Computed values

LDA+SOC run on RbMoTeO6 (space group P312) finished: density of states within about 0.2 eV of the Fermi level = 0.207 states/eV per atom
DFT (PBEsol) run on MgTiCuZn (space group F4̄3m), at 15 GPa finished: density of states within about 0.2 eV of the Fermi level = 0.481 states/eV per atom, mean Fermi velocity = 4.422 10⁵ m/s
WC run on HfTe (space group P6̄m2), at 4 GPa finished: density of states within about 0.2 eV of the Fermi level = 0.124 states/eV per atom
MS2 run on WIr2 (space group Cmcm) finished: density of states within about 0.2 eV of the Fermi level = 0.554 states/eV per atom
WC run on AgCuZn₄ (space group P4/mmm) finished: density of states within about 0.2 eV of the Fermi level = 0.332 states/eV per atom
WC+SOC run on SbRh₃ (space group Pm3̄m), -2.4% isotropic strain within the (001) plane finished: density of states within about 0.2 eV of the Fermi level = 0.580 states/eV per atom, mean Fermi velocity = 3.340 10⁵ m/s
DFT (PBEsol) run on Rh₇Ga (space group Fm3̄m) finished: density of states within about 0.2 eV of the Fermi level = 1.023 states/eV per atom
DFT-LDA run on Ta₂Ni₃Ir (space group R3̄m) (remark: doubtful: the average over energy may be far from the value at the Fermi level itself, and can even change the other way) finished: density of states within about 0.2 eV of the Fermi level = 1.048 states/eV per atom
r2SCAN meta-GGA run on TaMo (space group Cmmm) finished: density of states within about 0.2 eV of the Fermi level = 0.710 states/eV per atom, mean Fermi velocity = 6.727 10⁵ m/s, shear modulus (Hill average) = 79.30 GPa, Young's modulus (Hill average) = 214.0 GPa, Poisson's ratio (Hill average) = 0.349, longitudinal speed of sound in a polycrystal = 4.993 km/s
DFT (PBEsol) run on lutetium monoxide (space group P6₃/mmc), fixed ScO cell finished: density of states within about 0.2 eV of the Fermi level = 0.254 states/eV per atom, Drude plasma energy (mean over directions) = 5.314 eV, Drude plasma energy (in the basal plane) = 3.583 eV, Drude plasma energy (along c) = 7.684 eV, resistivity times mean free path, ρλ (mean over directions) = 12.49 10⁻¹⁶ Ω m², resistivity times mean free path, ρλ (in the basal plane) = 28.08 10⁻¹⁶ Ω m²
DFT-LDA run on VAl₂ (space group Cmmm), fixed TiAl₂ cell finished: density of states within about 0.2 eV of the Fermi level = 0.791 states/eV per atom
DFT-LDA run on SrCaPtAu (space group F4̄3m) finished: density of states within about 0.2 eV of the Fermi level = 0.492 states/eV per atom, mean Fermi velocity = 6.729 10⁵ m/s
WC run on LaNi₂As₂ (space group I4/mmm), -0.75% isotropic strain within the (001) plane finished: density of states within about 0.2 eV of the Fermi level = 0.560 states/eV per atom
HSE06 hybrid DFT run on Ti₆PtAu (space group Pm3̄) finished: density of states within about 0.2 eV of the Fermi level = 0.720 states/eV per atom
r2SCAN+rVV10 run on CrZrWN₃ (space group P3m1) finished: density of states within about 0.2 eV of the Fermi level = 0.428 states/eV per atom
r2SCAN+SOC run on Mg2YCo2 (space group I4/mmm) finished: density of states within about 0.2 eV of the Fermi level = 0.837 states/eV per atom, largest spin moment on one atom = 1.632 μB, largest orbital moment on one atom, in size = 0.102 μB
DFT (PBEsol) run on PtRh₂Ga (space group Cmmm) finished: density of states within about 0.2 eV of the Fermi level = 0.761 states/eV per atom, mean Fermi velocity = 4.751 10⁵ m/s, shear modulus (Hill average) = 111.1 GPa, Young's modulus (Hill average) = 290.3 GPa, Poisson's ratio (Hill average) = 0.306, longitudinal speed of sound in a polycrystal = 5.331 km/s
r2SCAN+rVV10 run on CoPt₃Al₄ (space group R3) finished: density of states within about 0.2 eV of the Fermi level = 0.581 states/eV per atom
optB86b-vdW run on Cr3S2 (space group I4/mmm) finished: density of states within about 0.2 eV of the Fermi level = 1.168 states/eV per atom
DFT (PBEsol) run on PdCo₂InSb (space group P3m1) finished: density of states within about 0.2 eV of the Fermi level = 0.759 states/eV per atom, shear modulus (Hill average) = 57.69 GPa, Young's modulus (Hill average) = 153.2 GPa, elastic constant C11 = 236.0 GPa, elastic constant C12 = 142.5 GPa, elastic constant C13 = 81.21 GPa
WC run on ZrNbSn (space group I4/mmm), +2% biaxial strain in the (110) plane finished: density of states within about 0.2 eV of the Fermi level = 0.610 states/eV per atom
mBEEF run on BaLaAu₂As₂ (space group P3̄m1) finished: density of states within about 0.2 eV of the Fermi level = 0.424 states/eV per atom
r2SCAN+SOC run on Nb2WAl3 (space group R-3m) finished: density of states within about 0.2 eV of the Fermi level = 0.553 states/eV per atom
OFR2 run on MnFeCoSn (space group Pmmm) finished: density of states within about 0.2 eV of the Fermi level = 0.762 states/eV per atom, mean Fermi velocity = 2.474 10⁵ m/s, spin polarisation near the Fermi level = -46.67 %, largest spin moment on one atom = 3.070 μB